Simulation summary

bare Mo(110), band of the rock of CH2 bonded to C and three Mo (one mode per cell) at the reacting site after the step Et* → CH2=CH2* + H* (earlier: Et is adsorbed alone), 1.1 nm² cell; PBEsol (remark: such values missed their lab check in r2SCAN+rVV10; the product may have lower forms); ω_harm: 661 cm⁻¹
OH-covered monoclinic HfO2(-111) (2.3 terminal OH nm⁻², 2.3 bridging OH nm⁻²), band of the bend of OH bonded to two Hf (the lower in wavenumber of 2 such; one mode per cell) at the reacting site before the step O-H* + Ru(EtCp)(dmpd) → O-Ru(EtCp)* + Hdmpd (dmpd = 2,4-dimethylpentadienyl), cell area 1.3 nm²; PBEsol (remark: such values missed their lab check in r2SCAN+rVV10); ω_harm: 1022 cm⁻¹
β-Si3N4(0001) with 6.0 NH2 and 6.0 NH per nm², band of the twist of NH2 bonded to Ru and Si (mixed with the rock of CH3 bonded to C; 2 modes per cell) at the reacting site after the step Ru(dmbd)(CO)3 → Ru(dmbd)(CO)2* + CO (dmbd = 2,3-dimethylbutadiene), 1.5 nm² cell; PBEsol (remark: such values missed their lab check in r2SCAN+rVV10; the product may have lower forms); harmonic freq. (intensity-weighted avg.): 986 cm⁻¹
Q³ α-cristobalite SiO2(101) surface (4.9 SiOH nm⁻²), band of the O-H stretch of weakly hydrogen-bonded OH bonded to Si (one mode per cell) at the reacting site before the step O-MoCl4* + H2O → O-MoCl3(OH)* + HCl (earlier: MoCl5 binds at O-H and loses Cl as HCl), cell area 1.6 nm²; rev-vdW-DF2 (remark: such values missed their lab check in r2SCAN+rVV10); ω_harm: 3540 cm⁻¹